Computed values

When RuTaNbO₆ (space group C2/m, No. 12) is calculated with HSE03, the theoretical band-gap energy is 0.00 eV.
We ran PET-OMat-S+D3(BJ) (machine-learned potential) on In4GaP5 (space group Cm) and found that its Voigt–Reuss–Hill shear modulus is 33.73 GPa and its E_VRH is 86.69 GPa.